| crystal | symmetry | system | method | remark | result |
|---|---|---|---|---|---|
| monoclinic ordered Ga₀.₅Al₀.₅P₀.₂₅Sb₀.₇₅ | Cm | (010) face, 6.3 Å thick film | DFT-PBEsol | - | surface energy per unit area 0.64 J m⁻² |
| orthorhombic MoNiB₂ | Pnma | neutral missing Ni atom, 32-atom simulation cell | HSE03 | - | electronic DOS in a window of about ±0.4 eV centered on the Fermi energy 0.226 states/eV per atom |
| tetragonal HfZr₂Zn₃ | P4/mmm | - | PET-OMat-S (machine-learned potential) | - | mean atomic volume 18.4 Å^3/atom |
| orthorhombic BaSr₃RhAu | Pmm2 | - | DFT-PBEsol | - | mean atomic volume 34.1 Å^3/atom |
| trigonal In₃Se₂S | P3m1 | neutral missing Se atom (site 1 of 4), 48-atom cell, chemical potentials of the pure elements | SevenNet-l3i5+D3(BJ) (machine-learned potential) | - | formation energy 2.08 eV |
| tetragonal Al₃P₂As | P-4m2 | neutral antisite Al on the As sublattice, 48-atom cell, chemical potentials of the pure elements | DFT-r2SCAN | - | formation energy 3.99 eV |
| cubic ordered FrCl₀.₂₅Br₀.₇₅ | Pm-3m | Te atom occupying a Br lattice site, 1/12 substitution | PBEsol+SOC | - | net spin magnetisation per cell 0.925 Bohr magnetons; maximum atom-resolved spin moment 0.359 Bohr magnetons; maximum absolute local orbital moment 0.241 Bohr magnetons |
| tetragonal Mg₃Ge₂ | P4/mbm | - | PET-OMAD-S (machine-learned potential) | - | Voigt–Reuss–Hill shear modulus 22.64 GPa; Young's modulus E in the Hill approximation 59.44 GPa; elastic stiffness constant C11 87.16 GPa; elastic stiffness constant C12 46.59 GPa; elastic stiffness constant C13 32.93 GPa; elastic stiffness constant C33 79.38 GPa |
| rhombohedral Co₂AgCu | R3m | (11-20) face, 5.2 Å thick film | r2SCAN+rVV10 | - | work function Φ 4.36 eV |
| monoclinic Sr₂ZnPAs | P2₁/m | (100) face, 7.0 Å thick film | DFT-HSE06 | - | conduction band minimum below the vacuum level 2.40 eV |
| tetragonal Ca₂Cu₃AlGe₄ | P-4m2 | Ga atom occupying a Ge lattice site (site 2 of 3), x_Ga = 25% | DFT-r2SCAN | - | electronic DOS in a window of about ±0.4 eV centered on the Fermi energy 0.282 states/eV per atom |
| rhombohedral ordered Cd₀.₂Zn₀.₈S₀.₄Se₀.₆ | R3m | (11-20) face, 7.9 Å thick film | DFT-PBEsol | - | E_vac − E_VBM 5.83 eV |
| hexagonal Pd₃Ni₃GeSi₂ | P-62m | - | DFT-HSE06 | - | electronic DOS in a window of about ±0.4 eV centered on the Fermi energy 0.199 states/eV per atom |
| trigonal SrIn₂Ge₂O₈ | P-3 | - | DFT-r2SCAN | - | bulk modulus 80 GPa |
| triclinic Ba₂IrBiO₆ | P-1 | - | MACE-MPA-0 (machine-learned potential) | - | mean atomic volume 15.8 Å^3/atom |
| tetragonal MgZrNi₂Bi₂ | I-42d | (110) face, 8.7 Å thick film | DFT (LDA) | - | conduction band minimum below the vacuum level 4.18 eV |
| tetragonal Ba₂AgZn₃Sn₄ | P-4m2 | neutral Sn self-interstitial, 30-atom cell, chemical potentials of the pure elements | SevenNet-0 (machine-learned potential) | - | formation energy 1.12 eV |
| Y₅P₄S | - | thin (100)-oriented layer, ~9 Å slab cut parallel to {310} of the cubic parent structure, with La occupying the outermost Y sites | HSE03 | - | work function Φ 2.76 eV |
| Cs2CdGeS4 | I-4 | - | DSH | - | calculated energy gap 4.06 eV |
| HfTiCu3 | P4/nmm | (100) surface, 7.9 Å film | DFT (LDA) | - | electronic DOS in a window of about ±0.2 eV centered on the Fermi energy 0.793 states/eV per atom |
| cubic Laves phase TaCr₂ | - | Cd atom occupying a Ta lattice site, 1/8 substitution | DFT-HSE06 | - | substitution energy 1.74 eV |
| trigonal Pt₃CuAl₆ | P3m1 | - | DFT-r2SCAN | - | mean atomic volume 15.7 Å^3/atom |
| orthorhombic WReSSe₃ | Pmn2₁ | two-dimensional structure, 2-layer-thick film | r2SCAN+D3(BJ) | doubtful: the cells may differ in a second way, such as a distortion that only some of them made, so their differences needn't come from the stated change | electronic DOS in a window of about ±0.2 eV centered on the Fermi energy 0.450 states/eV per atom |
| CdMn2Br6 | P-31m | sheet, 2 layers | DFT-HSE06 | - | E_vac − E_VBM 7.38 eV |